Calculated properties

* 4H-silicon carbide, chlorine–nitrogen defect pair (Cl_C–N_C), 4H polytype, charge -1, spin 1/2, on the hexagonal site of C and the hexagonal site of C, about C1 symmetry, nucleus: Si with 3 C at 1.83 to 1.84 Å and 1 Cl at 2.43 Å, with the most spin: r2SCAN on HSE06 geometries (remark: the isotropic part lacks core polarization) isotropic hyperfine interaction with the ²⁹Si nucleus -114 MHz, anisotropic ²⁹Si hyperfine constant b (A∥ = a + 2b) -39.6 MHz
* silicon (Si), germanium–sulfur defect pair (Ge_Si–S_Si), charge +1, spin 1/2, about C3v symmetry, nucleus: Si with 4 Si at 2.35 to 2.36 Å, 3.87 Å from the atom with the most spin, mean of 6 alike: DD-PBE0 on HSE06 geometries (remark: the isotropic part lacks core polarization) isotropic hyperfine interaction with the ²⁹Si nucleus -5.49 MHz, anisotropic ²⁹Si hyperfine constant b (A∥ = a + 2b) -0.53 MHz